crystal  symmetry  case  method  remark  result
RhTi2  I4/mmm  at p = 10 GPa  HSE  -  density of states N(E) averaged over approximately EF ± 0.2 eV 0.299 states/eV per atom; mean carrier speed at the Fermi energy 6.012 10⁵ m/s
C6H2B2Cl2O4  P-1  at p = 2 GPa  G0W0+BSE  -  binding energy of the first direct exciton 1.392 eV; lowest dipole-allowed exciton energy 4.293 eV; n_BSE(589 nm) 1.780
Mo2V2STe7  P3m1  -  LDA  -  net spin moment 0.13 Bohr magnetons per atom
NiC2N2SeS  Cm  spins up-up-down  revM06  -  calculated bandgap energy 5.03 eV
CS2  Pbcn  at p = 6 GPa  HISS  -  calculated bandgap energy 2.77 eV
SnTiHfS6  R-3  uniaxial strain ε = +1.5% along [11-20]  HSE06+D3  -  lattice parameter along the a axis 6.181 Å; lattice constant c 36.07 Å; crystallographic density Dx 4.446 g cm⁻³; mean nearest-neighbor separation 2.489 Å; shortest S–X distance (X in the first shell) 2.427 Å; d_max from S to its first coordination shell 2.580 Å
NiIrCrTa  Pmmm  -  PET-OMat-S (machine-learned potential)  -  lowest ω_opt(Γ) (< 0 if imaginary) 123.0 cm⁻¹
TlTi2N  R3m  -  MACE-MPA-0 (machine-learned potential)  -  elastic tensor component C44 49.20 GPa; Poisson's ratio (Hill) 0.284; longitudinal acoustic velocity (polycrystalline average) 5.234 km/s; transverse sound velocity vt of the polycrystalline aggregate 2.872 km/s; elastic Debye temperature θD 387.1 K
NbSrSe3  Pm-3m  -  MACE-MPA-0 (machine-learned potential)  -  lowest ω_opt(Γ) (< 0 if imaginary) -63.31 cm⁻¹
Ga2AlZn3Au6Sr3  F222  (010) in-plane biaxial strain of -1%  GGA-PBEsol  -  average volume per atom 20.9 Å³ per atom
Cr2TaC  Cmmm  -  r²SCAN  -  average volume per atom 11.8 Å³ per atom
ordered K0.25Rb0.75LiTe  I4mm  (001) in-plane biaxial strain of -0.5%  GLLB-SC  -  calculated bandgap energy 4.72 eV
Rh3IrAl4  P4/mmm  +1% biaxial strain in the (110) plane  HSE  -  average volume per atom 13.3 Å³ per atom
Ag3Nb5  Cmm2  -  r2SCAN+SOC  doubtful: it includes the strain energy of another functional's geometry  formation energy from the elements 0.11 eV/atom
RuCoTi2Si2  R3m  -  r²SCAN  -  average volume per atom 15.5 Å³ per atom
TaRb3Te4  I-43m  (001) in-plane biaxial strain of +1.2%  HSE  -  crystallographic density Dx 4.349 g cm⁻³; mean nearest-neighbor separation 3.010 Å; shortest Te–X distance (X in the first shell) 2.617 Å; d_max from Te to its first coordination shell 2.617 Å; perpendicular strain ε⊥ along the (001) normal -0.392 %